We ran rev-vdW-DF2//r2SCAN+rVV10 on the reaction C2H4(g) → C2H4* (addition to dangling bonds; one C atom bonds to the bare site) at a bare Si atom on otherwise H-covered 3C-SiC(001)-2×1 (a neighbouring Si bears H, 1.52 nm² cell) (remark: r2SCAN+rVV10 missed its lab check on barriers) and found that its forward reaction barrier from the adsorbed state is 0.04 eV, its E_TS − E(separated reactants) is -0.15 eV, its reverse barrier is 0.49 eV and its overall reaction barrier, maximum energy rise from any state to a subsequent state is 0.04 eV.
We ran r²SCAN on monoclinic (P21/c) ZrO2 with La on 3.12% of cation sites and Cl on 1.56% of anion sites (relaxed lattice parameters and positions (zero stress), one Zr31LaO63Cl SQS, no configurational averaging) (remark: not checked against measurements) and found that its energy difference from the polar Pca2_1 phase, E − E(Pca2_1) is -45.5 meV per formula unit.
When the band of the O-H stretch of hydrogen-bonded OH bonded to Si (one mode per cell) at the reacting site after the step O-HfI3* + NH3 → O-HfI2(NH2)* + HI (earlier: HfI4 binds at O-H and loses I as HI) on low-cristobalite SiO2(101) (single-silanol coverage: 4.9 nm⁻²) (cell area 1.6 nm²) is calculated with rev-vdW-DF2 (remark: the product may have lower forms), the bond length averaged over the stretching bonds is 1.007 Å.
When initially bare Si(100), with buckled dimers (p(2×2)), after adsorbing 10.2 I per nm² (1.18 nm² cell) is calculated with r2SCAN+rVV10 (remark: a rebuilt layer, which a real surface needn't reach), the total number of ruptured back bonds in the cell is 6.
We ran r²SCAN on a Si-for-Al substitution adjacent to a Ga-for-Al substitution in alpha-alumina [R-3c] (C3-symmetric defect with net charge -1) and found that its mean Si–O distance (defect Si to 6 O neighbours) is 1.817 Å and its net integrated spin magnetization is 0 μB.
We ran PBEsol on wz-GaN:Mg,Ge with 12.5% Mg and 12.5% Ge as percentages of all cation sites (zero pressure, single Ga36Mg6Ge6N48 SQS realization, uniform (no nucleation or domain walls) switching through the layered hexagonal structure) (remark: the same calculation in r2SCAN+rVV10 missed its lab check; real films switch at far lower fields) and found that its intrinsic coercive field for forward switching, from the steepest slope of the energy path is 38.3 MV/cm and its intrinsic coercive field from the maximum slope of the switching path, backward is 38.1 MV/cm.
When splitting of surface-bound Rh(C2H4)(acac) into Rh(C2H4)* and acac* at Rh(100) (acac: acetylacetonate) is calculated with harmonic transition-state theory on RPBE//rev-vdW-DF2, the decadic logarithm of the forward rate coefficient in s⁻¹ at 200 °C is 7.8, the decadic logarithm of the forward rate coefficient in s⁻¹ at 300 °C is 8.7, the decadic logarithm of the forward rate coefficient in s⁻¹ at 400 °C is 9.3 and the log₁₀(k_−1/s⁻¹), reverse step, per site with θ = 1 for each reacting adsorbate, T = 300 °C is 7.9.
We ran r²SCAN on monoclinic P21/c HfO2 co-doped with Y (3.12%) and V (3.12%) on the cation sublattice (relaxed lattice parameters and positions (zero stress), one Hf30YVO64 SQS, no configurational averaging) and found that its average clamped static dielectric constant is 19.3, its smallest principal component of the clamped static dielectric tensor is 15.2, its intermediate principal static dielectric constant (strain-clamped) is 20.2 and its largest principal static ε_r at constant strain is 22.4.
We ran HSE06 on r2SCAN geometries on an In atom (bonded to 5 O; 2.64 Å from the defect) at an O vacancy holding two H (charge +2; as one H on metal and a hydroxyl; the missing O was bonded to 2 In and 2 Zn; nearest metals Zn at 1.9 Å, In at 2.4 Å, Zn at 2.7 Å, In at 2.7 Å and Zn at 3.1 Å) in amorphous In-Zn-O with In:Zn = 1:2 (remark: such values missed their lab check, which had only other elements; a learned potential made the glass) and found that its quadrupole coupling constant C_Q of ¹¹⁵In is -174 MHz.
We ran HSE06 on Er on Ba's site in tetragonal BaTiO3 [P4mm] (with the pure elements as reservoirs) (remark: the perfect host is probably unstable at 0 K; the guest's 4f shell is frozen; not checked against measurements) and found that its formation energy with the Fermi level at midgap is -1.92 eV, its defect charge state q (E_F at midgap) is 1 e, its defect formation energy ΔH_D,q (q = +1, E_F = E_V) is -3.59 eV and its defect formation energy ΔH_D,q (q = 0, E_F = E_V) is -0.25 eV.
We ran HSE06 on a Si-for-N substitution in monoclinic Al3YN4 [Cm] (chemically ordered alloy, 2a site, 4 Al neighbors, mean bond length 2.02 Å) (remark: this charge state isn't settled) and found that its Si–N nearest-neighbour bond length for charge +3 is 1.76 Å and its off-centre displacement of the Si atom at charge +3 is 2.00 Å.
We ran HSE06 on a Ba-for-Al substitution in cubic Al4Sb3As [P-43m] (atomically ordered alloy) (remark: a further charge may be stable; not checked against measurements) and found that its minimum stable charge q_min is -1 e.
When the W interstitial in monoclinic hafnium oxide (spin magnetic moments of 0 and 1 μB in charge states 0 and -1, respectively) is calculated with HSE06 (remark: the spin is unsure; a lower electronic state was found; such values missed their lab check), the E(q = 0, R_eq of q = -1) − E(q = 0, R_eq of q = 0) is 1.04 eV, the S_HR in charge state 0, from the geometry of charge state -1 is 36, the ħΩ (charge 0, 0/-1 configuration coordinate) is 23 meV and the ħΩ (charge -1, 0/-1 configuration coordinate) is 22 meV.
When the recoil ejection of F from the surface of clean Ru(0001) + 1.3 F/nm² (4.323 eV F recoil perpendicular to and away from the surface, outermost site, 3 F–Ru surface bonds, cell area 0.76 nm², 0 K, one run) is calculated with r2SCAN molecular dynamics (remark: the fragment may still share charge with the slab where its flight was stopped), the surface-normal KE of F (t = 8.32 fs) is 3.54 eV, the surface-normal KE of F (t = 18.07 fs) is 2.39 eV, the surface-normal KE of F (t = 27.94 fs) is 1.64 eV, the surface-normal KE of F (t = 42.37 fs) is 1.14 eV and the surface-normal KE of F (t = 58.95 fs) is 0.96 eV.
When the gas-phase protolysis Sc(MeCp)3 + HCOOH → Sc(HCOO)(MeCp)2 + MeCpH (MeCpH: 1-methylcyclopentadiene) is calculated with transition-state theory with Eckart tunneling on PBE0-D3(BJ)//ωB97X-D3(BJ) (remark: the same calculation in ωB97M-V missed its lab check on rates; overstated, as the saddle lies below the reactants), the common logarithm of the high-pressure limiting rate coefficient in cm³ molecule⁻¹ s⁻¹ at 100 °C is -9.5, the common logarithm of the high-pressure limiting rate coefficient in cm³ molecule⁻¹ s⁻¹ at 200 °C is -9.9, the common logarithm of the high-pressure limiting rate coefficient in cm³ molecule⁻¹ s⁻¹ at 300 °C is -10.7 and the common logarithm of the high-pressure limiting rate coefficient in cm³ molecule⁻¹ s⁻¹ at 400 °C is -11.2.
When an O vacancy adjacent to a C-for-O substitution in monoclinic gallium oxide (at O sites with 4 Ga neighbors (average 2.01 Å) and 3 Ga neighbors (average 1.87 Å), spin moment 0 μB in the +2 charge state and 1 μB in the +1 charge state, with the +1 charge state in a metastable structure) is calculated with DD-r2SCAN + one-dimensional multiphonon theory with HSE06 coupling (remark: one charge is never the lowest (negative U); one vibration describes it poorly; from an extrapolated curve; other routes probably dominate; near or past the s-wave limit, so it only shows fast capture; such values missed their lab check badly, and real capture can be far faster), the σ_n(T = 300 K) for direct multiphonon capture of an electron at a defect of charge +2 is 3.1e-12 cm².
When a Zn atom (neighbours O at 1.87, 1.90, 1.97 and 2.29 Å; nearest metal Ga at 2.91 Å) in amorphous In-Ga-Zn-O (In:Ga:Zn = 1:3:6) (undefected host, quenched structure no. 5) is calculated with r2SCAN ΔSCF (remark: not checked against measurements; a learned potential made the glass), the ΔE_B(Zn 2p) with respect to the pristine-film Zn average is 0.47 eV.
We ran HSE06 on a Nb-for-Zr substitution adjacent to a Mg-for-Zr substitution in baddeleyite (zirconia) (lowest-energy configuration for each charge state) (remark: the pair may not be bound; the supercell may bias an open shell's anisotropy; not checked against measurements) and found that its lowest eigenvalue of the elastic dipole tensor in charge state -3, with the Fermi level at the VBM (positive for lattice expansion) is -3.7 eV, its P_2 (principal elastic dipole components ordered P_1 ≤ P_2 ≤ P_3, positive = expansive), q = -3, E_F = E_VBM is -0.8 eV and its most positive principal value of the elastic dipole tensor for charge state -3, Fermi level pinned at the VBM (positive for an expansive defect) is 10.7 eV.
We ran RPBE//rev-vdW-DF2 on surface decomposition of AlFI2* to AlFI* + I* on the Al termination of NiAl(100) (remark: this method puts whole depositions too far uphill) and found that its Δ_rE for separately adsorbed species is -0.22 eV.
We ran r²SCAN on oxygen-deficient monoclinic HfO2 (P21/c) with La at a cation fraction of 6.25%, compensating vacancies at 1.56% of the oxygen positions and plane-by-plane dopant filling of contiguous cation planes normal to the polar cell's b axis (no external stress, supercell composition Hf30La2O63) and found that its average clamped static dielectric constant is 18.6, its smallest principal component of the clamped static dielectric tensor is 15.7, its intermediate principal static dielectric constant (strain-clamped) is 19.6 and its largest principal static ε_r at constant strain is 20.6.
We ran HSE06 on a Ni-for-Si substitution in zircon-type hafnium silicate (remark: this method missed its lab check on levels) and found that its zero-phonon line for electron capture in charge state -1 is 3.66 eV, its Franck–Condon relaxation energy on electron trapping by the -1 charge state is 1.00 eV, its mean phonon energy ħω for electron capture at q = -1 is 86 meV, its Huang–Rhys factor (lower bound) for electron capture in the -1 charge state is 11.6, its classical electron capture barrier ΔE_b (initial charge -1) is 1.76 eV and its emission peak energy for radiative electron capture in charge state -1 is 2.66 eV.
When the reaction H* + H* → H2(g) (recombinative desorption) at two bonded surface atoms (Ga-H and As-H) on biaxially strained GaAs(110) (+1.5% in plane, otherwise clean) (1.39 nm² surface cell) is calculated with HSE06-D3(BJ)//r2SCAN+rVV10 (remark: r2SCAN+rVV10 missed its lab check on barriers; a higher saddle may lie on the way), the activation energy is 1.46 eV and the backward barrier from the adsorbed products is 1.34 eV.
When a nitrogen dangling bond with two Si neighbours and one Ga neighbour plus an added F atom, near the interface of Si3N4 grown on the polar faces of GaN (a-Si3N4/GaN(0001) Ga-face, interface 1, 1.1 Å into the a-Si3N4) is calculated with HISS (remark: one site in one model; the glass itself may hold the carrier; a lower structure may be missing; the passivant doesn't stay bonded at the defect; the defect moves or rebonds away from this site; a nearby site is lower; a lower state of another sort isn't counted; the same calculation in HSE06 missed its lab check), the energy of the 0/-1 transition level relative to the valence-band edge of GaN is 0.97 eV.
We ran HSE06 on Nb on Ca's site in CaF2 [Fm-3m] and found that its Nb–F nearest-neighbour bond length for charge +3 is 1.96 Å, its off-centre displacement of the Nb atom at charge +3 is 0.01 Å, its Nb–F nearest-neighbour bond length for charge +2 is 2.06 Å, its off-centre displacement of the Nb atom at charge +2 is 0.02 Å, its Nb–F nearest-neighbour bond length for charge +1 is 2.20 Å and its off-centre displacement of the Nb atom at charge +1 is 0.00 Å.